Simulation summary

Q: What does HSEsol give for the (010) surface of SrCF (C2/m) (8.1 Å film) (remark: doubtful: it includes the strain energy of another functional's geometry)?
A: The surface energy is 0.66 J/m2.

Q: What does DFT-LDA give for CaLa2Mg(110) (P4mm) (10.4 Å thick layer) (remark: doubtful: it includes the strain energy of another functional's geometry)?
A: The surface energy is 0.75 J/m2.

Task: estimate the EAM (force field) result for Au(0001) (R-3m) (4.8 Å thick layer).
Answer: surface energy 0.75 J/m2
In experiments on Au (fcc, Fm-3m), the mean surface energy is 1.4 J/m² (solid surface tension).

Q: What does DFT (PBEsol) give for CuGe2O7Sr2(100) (P-42_1m) (8.3 Å thick layer)?
A: The surface energy is 1.47 J/m2.

Q: What does TM give for AlZr4(001) (I4/m) (6.4 Å thick layer) (remark: doubtful: it includes the strain energy of another functional's geometry)?
A: The surface energy is 1.82 J/m2.

Task: estimate the HSEsol result for AgTe6Ti3(11-20) (R-3) (13.1 Å thick layer) (remark: doubtful: it includes the strain energy of another functional's geometry).
Answer: surface energy 0.44 J/m2

Task: estimate the DFT (PBEsol) result for BeGeN2(100) (Pna2_1) (5.1 Å thick layer).
Answer: surface energy 1.83 J/m2

Q: What does mBEEF give for AgInS3Ti(010) (Cmcm) (7.6 Å thick layer) (remark: doubtful: it includes the strain energy of another functional's geometry)?
A: The surface energy is 0.42 J/m2.

Task: estimate the HSE06 hybrid DFT result for the (10-10) surface of RuZn2Si (P63/mmc) (6.9 Å film) (remark: doubtful: it includes the strain energy of another functional's geometry).
Answer: surface energy 1.92 J/m2

Task: estimate the HSE06 hybrid DFT result for B19 MoRh(100) (Pmma) (11.0 Å thick layer) (remark: doubtful: it includes the strain energy of another functional's geometry).
Answer: surface energy 2.58 J/m2

Task: estimate the r2SCAN+rVV10 result for the (010) surface of K2BF6 (Cm) (7.8 Å film).
Answer: surface energy 0.28 J/m2

Q: What does DFT (PBEsol) give for CoGa2(010) (Fddd) (4.3 Å thick layer)?
A: The surface energy is 1.56 J/m2.

Task: estimate the HSE06 hybrid DFT result for the (010) surface of KAu3Sn3 (Pmmn) (11.5 Å film) (remark: doubtful: it includes the strain energy of another functional's geometry).
Answer: surface energy 0.54 J/m2

Task: estimate the r2SCAN+SOC result for Bi2CuO4(100) (I4/mmm) (7.8 Å thick layer) (remark: doubtful: it includes the strain energy of another functional's geometry).
Answer: surface energy 0.60 J/m2

Q: What does HSE06 hybrid DFT give for the (11-20) surface of Al4AsSb3 (P3m1) (8.5 Å film)?
A: The surface energy is 0.54 J/m2.

Q: What does HSE06 hybrid DFT give for NiSc6Zn5(010) (Cmmm) (6.9 Å thick layer) (remark: doubtful: it includes the strain energy of another functional's geometry)?
A: The surface energy is 1.51 J/m2.

Q: What does GAM give for Hg2Yb(11-20) (P6/mmm) (9.7 Å thick layer) (remark: doubtful: it includes the strain energy of another functional's geometry)?
A: The surface energy is 0.32 J/m2.

Q: What does GAM give for Mo2O6W(100) (P4_2/mnm) (9.8 Å thick layer) (remark: doubtful: it includes the strain energy of another functional's geometry)?
A: The surface energy is 1.03 J/m2.

Task: estimate the DFT (PBEsol) result for AgAl2Au2Mg(10-10) (P-3m1) (7.8 Å thick layer).
Answer: surface energy 1.19 J/m2

Task: estimate the MACE-MPA-0 (machine-learned potential) result for the (110) surface plane of linzhiite (FeSi2) (11.4 Å thick layer).
Answer: surface energy 1.59 J/m2

Task: estimate the HSE06 hybrid DFT result for AgAl2CuS4(100) (I-42m) (5.3 Å thick layer) (remark: doubtful: it includes the strain energy of another functional's geometry).
Answer: surface energy 1.11 J/m2

Task: estimate the PET-OMat-S (machine-learned potential) result for Ge2La2NSc2(100) (I4/mmm) (4.4 Å thick layer).
Answer: surface energy 1.00 J/m2

Task: estimate the PET-OMat-S (machine-learned potential) result for Ta4Ti4W3(110) (C2/m) (8.9 Å thick layer).
Answer: surface energy 2.32 J/m2

Task: estimate the HSE06 hybrid DFT result for C4Hf2NbTi(11-20) (R3m) (4.8 Å thick layer) (remark: doubtful: it includes the strain energy of another functional's geometry).
Answer: surface energy 3.91 J/m2

Q: What does r2SCAN+SOC give for HfPd4Pt3(010) (Immm) (9.9 Å thick layer) (remark: doubtful: it includes the strain energy of another functional's geometry)?
A: The surface energy is 2.04 J/m2.

Task: estimate the SOGGA result for Ag5Pd4(001) (I4/mmm) (4.0 Å thick layer) (remark: doubtful: it includes the strain energy of another functional's geometry).
Answer: surface energy 1.58 J/m2

Task: estimate the HISS result for the (100) surface of SrZnSb2 (I4/mmm) (6.5 Å film) (remark: doubtful: it includes the strain energy of another functional's geometry).
Answer: surface energy 0.68 J/m2

Task: estimate the SevenNet-l3i5 (machine-learned potential) result for the (110) surface of V2Pd3 (Cmcm) (8.9 Å film).
Answer: surface energy 1.59 J/m2

Q: What does DFT (PBEsol) give for CuSc5Zn4(101) (P4/mmm) (9.6 Å thick layer)?
A: The surface energy is 1.69 J/m2.

Q: What does HISS give for GaIn3N5Sc(100) (Imm2) (5.2 Å thick layer) (remark: doubtful: it includes the strain energy of another functional's geometry)?
A: The surface energy is 1.73 J/m2.

Q: What does PET-OMAD-S (machine-learned potential) give for ordered Ga0.5Al0.5P(11-20) (R-3m) (3.8 Å thick layer)?
A: The surface energy is 0.86 J/m2.

Task: estimate the HSE06 hybrid DFT result for Au5Cu4Ge(101) (P4/mmm) (6.1 Å thick layer) (remark: doubtful: it includes the strain energy of another functional's geometry).
Answer: surface energy 0.95 J/m2